Simulation summary

[ωB97M-V//ωB97X-D3(BJ)] gas-phase silylation Al(CH3CH(CH3)O)(CH3)2 + SiH4 → Al(SiH3)(CH3)2 + CH3CH(CH3)OH (remark: not checked against measurements): ΔH_r(T = 298 K) = 150.3 kJ/mol, reaction free energy ΔG at 100 °C and 1 bar = 135.8 kJ/mol, reaction free energy ΔG at 200 °C and 1 bar = 131.3 kJ/mol, reaction free energy ΔG at 300 °C and 1 bar = 126.6 kJ/mol, reaction free energy ΔG at 400 °C and 1 bar = 121.9 kJ/mol
[HSE06 on r2SCAN geometries] amorphous gallium zinc oxide with an atomic Ga:Zn ratio of 1:2, Ga atom (bonded to 4 O; 3.02 Å from the defect) at interstitial H (charge -1; as a hydroxyl; nearest metals Zn at 2.4 Å, Ga at 2.4 Å, Zn at 2.4 Å, Zn at 2.7 Å and Zn at 2.7 Å) (remark: such values missed their lab check; a learned potential made the glass; metals trap two of the electrons, and in HSE06 such forms are almost never as stable as charge +1): quadrupole interaction constant C_Q of the ⁷¹Ga nucleus = -18.8 MHz
[harmonic transition-state theory on optB88-vdW//rev-vdW-DF2] dissociation of adsorbed N2 into 2 adsorbed N atoms on Mo(321) (remark: the same calculation in rev-vdW-DF2 missed its lab check on barriers): decadic logarithm of the forward rate coefficient in s⁻¹ at 200 °C = 11.1, decadic logarithm of the forward rate coefficient in s⁻¹ at 300 °C = 11.5, decadic logarithm of the forward rate coefficient in s⁻¹ at 400 °C = 11.7, 300 °C reverse rate constant per site at unit coverages, log10(k/s⁻¹) = -2.3, log10 of the reactive sticking coefficient at 300 °C = 0.0
[HSE06 hybrid DFT] O-vacancy defect in an a-In-Ga-O film composition of In:Ga = 1:1 (atomic), average of 8 sites, O surrounded by 2 In + 1 Ga, Fermi level set to the CBM, referenced to ½O2 (remark: a learned potential made the glass; not checked against measurements): energy of formation for charge state +2 = 3.30 eV
[DFT (PBEsol)] cubic CoAl [Pm-3m], free-standing (110) nanofilm (thickness 1.2 nm), slab of 6 atomic layers, ordered N adlayer (8.9 atoms/nm²) on the top surface (remark: this method missed its lab check on elements' work functions; the adsorbed layer is unstable against desorbing as molecules): mean work function φ (upper and lower surfaces) = 5.24 eV
[HSE06 hybrid DFT] diamond cubic Si [Fd-3m], Mn on Si's site, charge 0, spin 3/2, about C3v symmetry, nucleus: Mn with 4 Si at 2.42 to 2.48 Å, part of the defect and with the most spin (remark: may be spin-contaminated): Voronoi atomic spin population ρ = 4.173 electrons, s-orbital spin population in the atom's PAW sphere = 0.042 electrons, d-orbital spin population in the atom's PAW sphere = 3.912 electrons
[transition-state theory on ωB97M-V//r2SCAN+rVV10] hydroxylated α-Al2O3(0001), with 15.3 bridging OH per nm², reaction O-SiMe3* + ZnEt2 → O-ZnEt* + SiMe3Et (inhibitor's displacement; following O-H* + SiMe3(NMe2) → O-SiMe3* + HNMe2; the grafted Si is bonded to one O of the surface), 1.37 nm² cell (remark: not checked against measurements; a lower path may exist): log10 of the rate coefficient in s⁻¹ for crossing the barrier out of the adsorbed state at 100 °C = -38.5, log10 of the rate coefficient in s⁻¹ for crossing the barrier out of the adsorbed state at 200 °C = -27.6, log10 of the rate coefficient in s⁻¹ for crossing the barrier out of the adsorbed state at 300 °C = -20.5, log10 of the rate coefficient in s⁻¹ for crossing the barrier out of the adsorbed state at 400 °C = -15.5
[HISS] O interstitial defect in amorphous InGaZnO4, cooling rate = 3 K/ps, site hosting a peroxo group at defect charge 0, one O neighboring Zn at 2.05 Å and In at 2.24 and 2.26 Å, its partner In at 2.13 and 2.17 Å, Fermi level at the bottom of the conduction band, with respect to 1/2 O2 (remark: a learned potential made the glass; not checked against measurements, and a related check on crystals missed; a single hole may be bound too weakly; one site in one model; includes a lasting rearrangement of the glass): energy of formation for charge state -1 = 0.12 eV
[LAK] CeCo4B4-type LuRh4B4, relaxed using the r2SCAN functional: (ρ₀λ)_a, constant mean free path = 13.5 ×10⁻¹⁶ Ω m², c-axis ρ₀λ figure of merit in the constant-mean-free-path approximation = 14.6 ×10⁻¹⁶ Ω m², ρ×λ figure of merit (constant mean free path, from the isotropic average of the conductivity tensor) = 13.8 ×10⁻¹⁶ Ω m²
[DFT (PBEsol)] RuAl(110)-supported Ir_6 cluster (bare support), most stable three-dimensional or standing geometry: minimum Ir–Ir distance within the cluster = 2.46 Å, shortest distance to a surface Al atom = 2.42 Å, net atomic charge summed over the cluster, Bader method = -2.69 e, Σm_Hirshfeld over the cluster atoms (spin only) = 0.0 μ_B, adhesion energy relative to the free cluster frozen in its supported geometry (positive = bound) = 18.70 eV
[ωB97M-V//r2SCAN+rVV10] HfF4(100) with one added HfF4 unit, reaction Hf* + 4 F* + HI(g) → HfF3I(g) + HF(g) at the added Hf atom (originally bonded to 6 F), 1.52 nm² cell (remark: r2SCAN+rVV10 missed its lab check on which materials etch): overall energy of reaction per atom etched = 2.48 eV
[r2SCAN+rVV10] polar orthorhombic (Pca21) ZrO2 with Ti on 9.38% of the cation sites, stress-free, one quasi-random Zr29Ti3O64 cell: volume per cation = 33.60 Å^3, average polar anion displacement relative to the fluorite structure = 0.260 Å
[transition-state theory on optB88-vdW//r2SCAN+rVV10] Ru(0001) (clean surface), reaction MoO2Br2 → MoO2Br* + Br*, 1.01 nm² surface unit cell, gas-phase pressure of 10 Pa (remark: r2SCAN+rVV10 missed its lab check on sticking probabilities; an upper limit; no saddle was found): log10 of the reaction probability per impingement at T = 250 °C = 0.0
[r2SCAN+rVV10] tantalum-doped TiO2 (anatase) with titanium vacancies (Ti sites per 12 f.u.: 4 substituted, 1 empty), lowest-energy configuration found, zero stress, space group P1 (remark: not checked against measurements): avg. bond distance for Ti = 1.949 Å, length of the shortest bond to any titanium atom = 1.794 Å, Ti-site ECoN = 5.8, maximum atomic displacement of Ti relative to its ideal position = 0.19 Å, avg. bond distance for Ta = 1.955 Å, length of the shortest bond to any tantalum atom = 1.837 Å
[PBEsol with a finer k-mesh on r2SCAN+rVV10 geometries] wurtzite-phase Al0.67Sc0.33N(0001) layer between two aluminum (001) contacts held at the same potential, single-domain film of 8 cation layers, minority cations ordered in zigzag chains, sharp interfaces, fcc Al electrodes strained to the film lattice (remark: the same calculation in HSE06 missed its lab check; an electrode reconstructed): electron barrier Φ_e at the interface with negative bound polarization charge = 0.39 eV, electron barrier height for polarization directed toward the interface = 0.91 eV, hole injection barrier at the electrode from which the polarization points away = 2.49 eV, hole Schottky barrier height with polarization pointing toward the interface = 1.97 eV
[ωB97M-V//ωB97X-D3(BJ)] gaseous GaH2(OSiMe3), name: dihydrido(trimethylsiloxo)gallium: proportion of C 2p character in the vertically ionised molecular orbital = 44 %, proportion of O 2p character in the vertically ionised molecular orbital = 32 %, proportion of H 1s character in the vertically ionised molecular orbital = 12 %, proportion of Si 3p character in the vertically ionised molecular orbital = 6 %, root-mean-square orbital radius r_rms of the electron removed by vertical ionization = 2.1 Å
[rev-vdW-DF2//r2SCAN+rVV10] bare wurtzite ZnO(10-10), reaction Zn* + 2 HCl(g) + 2 PMe3(g) → Zn vacancy holding 2 H + ZnCl2(PMe3)2(g) at a top Zn atom (originally bonded to 3 O), 1.34 nm² cell (remark: not checked against measurements): overall energy of reaction per atom etched = -3.13 eV
[RPBE//rev-vdW-DF2] Co(iPr-dad)2 adsorbed on Co/Si-terminated CoSi(100) precovered with 20.5 Co per nm², 1.56 nm² cell, iPr-dad: 1,4-diisopropyl-1,4-diazabutadiene (remark: the same calculation in rev-vdW-DF2 missed its lab check on clean surfaces; may include the slab's own magnetism; it binds differently on the clean surface): ΔΔE_ads vs. clean surface (positive = weaker binding) = -1.04 eV
[B3LYP-D4/C-PCM with no outer waters] aqueous [MoF5(H2O)]²⁻, octahedral, quartet: length of the O–H bond to the most positive H atom = 0.972 Å, zero-point energy (ZPE) = 85.0 kJ/mol, coordination number of Mo = 6
[r2SCAN meta-GGA] Mg atom inserted into amorphous Si3N4, in the +2 charge state, mean over the most stable site of each cell (remark: this method missed its lab check; a learned potential made the glass; the guest binds to a flaw of the glass in some cells): d_min(Mg–X), X = any neighbouring atom = 2.02 Å
[r2SCAN-D4//ωB97X-D3(BJ)] GeI⁺ formation from gas-phase GeI2 (e⁻ + GeI2 → GeI⁺ + I + 2e⁻) (remark: not checked against measurements): thermochemical reaction threshold ΔE(0 K) = 10.03 eV
[B2GP-PLYP-D3(BJ)//ωB97X-D3(BJ)] ZrF(NH2)⁺ formation from gas-phase ZrF2(NH2) (e⁻ + ZrF2(NH2) → ZrF(NH2)⁺ + F + 2e⁻) (remark: not checked against measurements): thermochemical reaction threshold ΔE(0 K) = 13.51 eV
[ωB97M-V//r2SCAN+rVV10] OH-terminated amorphous Ta2O5 (4.7 OH nm⁻²), MoO2Cl2 adsorbed on a full inhibitor layer of ethanol (bound by EtOH + OH* → C2H5O* + H2O; 4.7 per nm²), less one molecule per cell,, slab cell with a surface area of 1.27 nm² (remark: not checked against measurements; one patch of a glass that a learned potential made; the slab has a lower form): energy of molecular adsorption, with negative values meaning bound = -1.16 eV
[HSE06 on r2SCAN geometries (VASP)] GaAs [F-43m], Sn on As's site at the extrinsic stacking fault on (111), charge -1 (remark: not checked against measurements; uncertain by about 0.005 eV from the potential step across the fault): dopant segregation energy at the site closest to the fault plane, taken from the side of the polar fault with the lower dopant energy, negative values meaning segregation is favored = 0.004 eV, dopant segregation energy at the most favorable site near the fault, taken from the side of the polar fault with the lower dopant energy, negative values meaning segregation is favored = -0.009 eV